According to r²SCAN, Sr₈RhSi₂O₁₄ (C2) has a Bader volume averaged over Sr sites of 16.6 Å3, a Bader volume averaged over Rh sites of 10.8 Å3, a Bader volume averaged over Si sites of 2.8 Å3 and a Bader volume averaged over O sites of 15.3 Å3.
According to r2SCAN+rVV10, Ta2MoTe2S4 (P3m1) has a Bader volume averaged over Ta sites of 12.9 Å3, a Bader volume averaged over Mo sites of 15.5 Å3, a Bader volume averaged over Te sites of 29.5 Å3 and a Bader volume averaged over S sites of 24.5 Å3.
At the r²SCAN level, V₃As₂ (C2/m) shows a Bader volume averaged over V sites of 11.3 Å3 and a Bader volume averaged over As sites of 21.2 Å3.
According to r2SCAN+rVV10, C₈H₈Cl₂N₄Zn (Ccce) has a Bader volume averaged over Zn sites of 9.5 Å3, a Bader volume averaged over C sites of 10.2 Å3, a Bader volume averaged over N sites of 13.0 Å3, a Bader volume averaged over H sites of 5.7 Å3 and a Bader volume averaged over Cl sites of 33.5 Å3.
At the r²SCAN level, HfIn (C2/m) shows a Bader volume averaged over Hf sites of 19.3 Å3 and a Bader volume averaged over In sites of 24.4 Å3.
At the r²SCAN level, Cu₆AuAl (P-6m2) shows a Bader volume averaged over Cu sites of 12.4 Å3, a Bader volume averaged over Au sites of 17.8 Å3 and a Bader volume averaged over Al sites of 8.7 Å3.
According to r2SCAN+rVV10, RbAgAl₂Cl₈ (P-3) has a Bader volume averaged over Rb sites of 29.2 Å3, a Bader volume averaged over Ag sites of 19.2 Å3, a Bader volume averaged over Al sites of 4.5 Å3 and a Bader volume averaged over Cl sites of 32.2 Å3.
According to r²SCAN, YSc3Ga2 (Immm) has a Bader volume averaged over Y sites of 18.3 Å3, a Bader volume averaged over Sc sites of 15.9 Å3 and a Bader volume averaged over Ga sites of 35.8 Å3.
According to r²SCAN, ZrTiFe2 (P4/mmm) has a Bader volume averaged over Zr sites of 14.0 Å3, a Bader volume averaged over Ti sites of 11.1 Å3 and a Bader volume averaged over Fe sites of 17.8 Å3.
At the r2SCAN+rVV10 level, Y₈Pt₃PTe₄ (R-3m) shows a Bader volume averaged over Y sites of 16.0 Å3, a Bader volume averaged over Pt sites of 35.2 Å3, a Bader volume averaged over P sites of 32.2 Å3 and a Bader volume averaged over Te sites of 40.1 Å3.
At the r²SCAN level, TiP2 (Pnma) shows a Bader volume averaged over Ti sites of 9.1 Å3 and a Bader volume averaged over P sites of 16.8 Å3.
According to r²SCAN, Pt₂CuZn₄ (P2₁/c) has a Bader volume averaged over Pt sites of 21.2 Å3, a Bader volume averaged over Cu sites of 13.8 Å3 and a Bader volume averaged over Zn sites of 12.7 Å3.
At the r²SCAN level, RhAg₃Zn₄ (P4/mmm) shows a Bader volume averaged over Rh sites of 16.8 Å3, a Bader volume averaged over Ag sites of 17.7 Å3 and a Bader volume averaged over Zn sites of 12.4 Å3.
According to r2SCAN+U, Mn3WO6 (R-3) has a Bader volume averaged over Mn sites of 10.4 Å3, a Bader volume averaged over W sites of 8.4 Å3 and a Bader volume averaged over O sites of 13.4 Å3.
At the r²SCAN level, Ca₂CuAl₃ (P6₃/mmc) shows a Bader volume averaged over Ca sites of 14.2 Å3, a Bader volume averaged over Cu sites of 23.5 Å3 and a Bader volume averaged over Al sites of 22.6 Å3.
At the r2SCAN+rVV10 level, K₅SrTaP₄ (Cc) shows a Bader volume averaged over K sites of 23.1 Å3, a Bader volume averaged over Sr sites of 21.6 Å3, a Bader volume averaged over Ta sites of 16.5 Å3 and a Bader volume averaged over P sites of 43.5 Å3.
At the r²SCAN level, CsPN₂ (C2/c) shows a Bader volume averaged over Cs sites of 36.1 Å3, a Bader volume averaged over P sites of 3.9 Å3 and a Bader volume averaged over N sites of 19.6 Å3.
According to r2SCAN+rVV10, Ba₂UAs₃ (C2/m) has a Bader volume averaged over Ba sites of 28.7 Å3, a Bader volume averaged over U sites of 22.2 Å3 and a Bader volume averaged over As sites of 36.7 Å3.
At the r²SCAN level, SrLa₄Pt₄ (I4/m) shows a Bader volume averaged over Sr sites of 25.0 Å3, a Bader volume averaged over La sites of 26.0 Å3 and a Bader volume averaged over Pt sites of 37.0 Å3.
According to r²SCAN, YIrAl2 (Cmcm) has a Bader volume averaged over Y sites of 15.8 Å3, a Bader volume averaged over Ir sites of 37.2 Å3 and a Bader volume averaged over Al sites of 11.6 Å3.
At the r²SCAN level, Y₂O₃ (R-3c) shows a Bader volume averaged over Y sites of 12.8 Å3 and a Bader volume averaged over O sites of 15.7 Å3.
According to r²SCAN, V4Ru5Cu (P4/mmm) has a Bader volume averaged over V sites of 9.1 Å3, a Bader volume averaged over Ru sites of 17.0 Å3 and a Bader volume averaged over Cu sites of 11.0 Å3.
According to r²SCAN, LaSc₂Au₃ (P4/mmm) has a Bader volume averaged over La sites of 22.7 Å3, a Bader volume averaged over Sc sites of 10.9 Å3 and a Bader volume averaged over Au sites of 28.1 Å3.
At the r2SCAN+rVV10 level, AgAuTe₄ (P2/c) shows a Bader volume averaged over Ag sites of 21.5 Å3, a Bader volume averaged over Au sites of 23.9 Å3 and a Bader volume averaged over Te sites of 31.2 Å3.